DFT results

formula, space group, system, theory, remark, result
cubic ordered In0.25Al0.75As, "P-43m, No. 215", "K-for-In substitution (K_In), chemically ordered alloy", DD-RSH-CAM, a charge may not be stable, highest stable charge 2 e
near-interfacial O_i defect in a heterostructure of a-Al2O3 on bixbyite In2O3(001), -, "0.0 Å into the amorphous Al2O3 from interface 2, bonded to 1 Al + 1 In + 1 O at charge +2, bonded to 4 In at charge -2", r²SCAN, one site in one model; a metastable level in HSE06; the glass itself may hold the carrier; the same calculation in HSE06 missed its lab check, transition level above valence band of bixbyite In2O3 (+1/0) 0.63 eV
SiH3SiH2SiH2 adsorbed on Si-terminated C54-TiSi2(111) precovered with 3.7 N(CH3)2 per nm², -, 1.36 nm² cell, rev-vdW-DF2, "this method missed its lab check on clean surfaces; the layer rearranges into a higher form than its reference, and a lower one may exist; an adsorbed state may be short-lived", formation energy (against SiH4(g) and H2(g)) 0.03 eV; change in adsorption energy from the clean surface (positive if weaker) 0.82 eV
amorphous SiO2 with 4.1 × 10¹⁴ F atoms/cm², -, "etch step (*O)SiF3 + NF3(g) → *ONF2 + SiF4(g) (NF3 breaking the last Si-O back bond; once the site has reacted with 1 HF), scission of the 1.61 Å bond at the Si with starting bonds Si-F 1.56, 1.57, 1.57 Å and Si-O 1.61 Å, in-plane cell area 1.45 nm²", transition-state theory on HSE06-D3(BJ)//r2SCAN+rVV10, "r2SCAN+rVV10 missed its lab check on barriers; a lower path may exist; one patch of a glass that a learned potential made; one site of one small amorphous model; the surface is metastable, as it has a lower form", "log10 of the rate of crossing the barrier in s⁻¹ (from the gas at 1 Torr, per free site, 25 °C) -38.9; log10 of the rate of crossing the barrier in s⁻¹ (from the gas at 1 Torr, per free site, 250 °C) -21.5; log10 of the rate of crossing the barrier in s⁻¹ (from the gas at 1 Torr, per free site, 600 °C) -12.1; log10 of the rate constant of crossing the barrier in s⁻¹ (from the adsorbed state, 25 °C) -30.1"